r2SCAN meta-GGA predicts that TiWGe2Si2 in C2, No. 5 has a ⟨d⟩ from the W site to its 14 NNs of 2.878 Å. r2SCAN meta-GGA gives W2TaMo3 in P2/m a ⟨d⟩ from the W site to its 14 NNs of 2.929 Å.